First-principles data

[r²SCAN+rVV10] atomic O/Ta(110), clean surface, θ = 0.81 nm⁻²: shortest bond from adsorbate O to surface Ta = 2.03 Å
[r²SCAN] a-In-Zn-O (cation ratio In:Zn = 2:1), O atom (bonded to 4 In; 2.18 Å from the defect) at interstitial H (charge -1; as a hydroxyl; nearest metals Zn at 2.3 Å, Zn at 2.5 Å, In at 2.7 Å, In at 2.9 Å and In at 2.9 Å) (remark: such values missed their lab check; a learned potential made the glass; it may ionize in a larger cell; metals trap two of the electrons, and in HSE06 such forms are almost never as stable as charge +1; includes a lasting rearrangement of the glass): electric quadrupole coupling constant C_Q of the O-17 nucleus = 2.98 MHz, η_Q = 0.33
[BEEF-vdW on rev-vdW-DF2 geometries] Pt(111) (clean surface), ordered monolayer of the thiol C4H10S (R-SH → RS* + ½ H2, R = butyl), packing density 5 molecules/nm², 1 per supercell (remark: this kind of calculation missed its lab check; such changes were mostly too negative): work function difference (coated minus uncoated) = -2.15 eV
[HSE06 ΔSCF] Al2O3/GaSb(001) stack (Ga-terminated substrate), Al atom (bonded to 5 O at 1.79 to 1.97 Å; 1.4 Å into the amorphous Al2O3 from the interface) in a stack (remark: atoms' shifts narrowly missed their lab check; one small model of the interface; the frozen core made Al's shifts 12% off in test molecules): Al 2p binding energy shift relative to the average inside the amorphous Al2O3 = -0.18 eV
[r²SCAN] CaZn5 (space group P6/mmm), r2SCAN structure: ballistic-limit conductance per cross-sectional area, current crossing the (0001) plane = 0.570 ×10¹⁵ S/m², ballistic-limit conductance per cross-sectional area, current crossing the (10-10) plane = 0.560 ×10¹⁵ S/m², ballistic-limit conductance per cross-sectional area, current crossing the (11-20) plane = 0.589 ×10¹⁵ S/m², ballistic-limit conductance per cross-sectional area, current crossing the (10-11) plane = 0.654 ×10¹⁵ S/m²
[LDA] 180°-twisted (antiparallel) PtSe2 bilayer whose stacking slides from AbC AcB to AbC BaC, 2 GPa pressure applied perpendicular to the layers, first letter is the lowest site, anion sites in capitals (remark: the same calculation in r2SCAN+rVV10 missed its lab check): Frenkel–Kontorova width of a shear-type domain wall = 2.00 nm
[r²SCAN+rVV10] monoclinic (P21/c) Hf0.5Zr0.5O2 with Ti on 6.25% of the cation sites, clamped to the polar phase's (111) plane at +2% biaxial strain, in its own lowest orientation, one quasi-random Hf15Zr15Ti2O64 cell (remark: not checked against measurements): shortest edge length of the pseudo-cubic unit cell = 4.936 Å, pseudocubic lattice parameter b_pc, with a_pc ≤ b_pc ≤ c_pc = 5.103 Å, longest pseudocubic axis = 5.301 Å
[rev-vdW-DF2] adsorbed Au atom on suspended single-layer penta-PdS2 (remark: not checked against measurements): binding energy of the free neutral atom to the sheet (positive if bound) = 1.24 eV
[PBE0-D3(BJ)//ωB97X-D3(BJ)] the gas-phase ion-pair formation e⁻ + OsO2F → OsOF⁺ + O⁻ + e⁻ (remark: not checked against measurements; a ground state's spin is unsure): minimum energy thermochemically required for the reaction at 0 K = 14.22 eV
[scalar-relativistic r²SCAN] isolated Ga⁰–Tc⁰ atom pair, lowest-lying state found, unrestricted orbitals: number of unpaired electrons (n_α − n_β) at r = 0.3 Å = 2, number of unpaired electrons (n_α − n_β) at r = 0.35 Å = 0.00, number of unpaired electrons (n_α − n_β) at r = 0.4 Å = 2, number of unpaired electrons (n_α − n_β) at r = 0.45 Å = 2, number of unpaired electrons (n_α − n_β) at r = 0.5 Å = 0.00, number of unpaired electrons (n_α − n_β) at r = 0.6 Å = 0.00
[HSE06-D3//r²SCAN+rVV10] SiH2 on OH/H-terminated Si(100)-(2×1), one of each per dimer, with the OH groups all on one side of the dimer row, undissociated, 0.85 molecules/nm² (remark: not checked against measurements; at best metastable, as a reacted form is lower in r2SCAN+rVV10): E_ads (negative for stable adsorption) = -1.60 eV
[HSE06 on r²SCAN geometries] amorphous Ga-Zn oxide (Ga:Zn = 1:1), Ga atom (bonded to 4 O; 3.93 Å from the defect) at an O vacancy (charge +2; the missing O was bonded to 1 Ga and 3 Zn; nearest metals Ga at 2.1 Å, Zn at 2.2 Å, Zn at 2.2 Å, Zn at 2.2 Å and Ga at 3.0 Å) (remark: such values missed their lab check; a learned potential made the glass; includes a lasting rearrangement of the glass): quadrupole interaction constant C_Q of the ⁷¹Ga nucleus = -14.5 MHz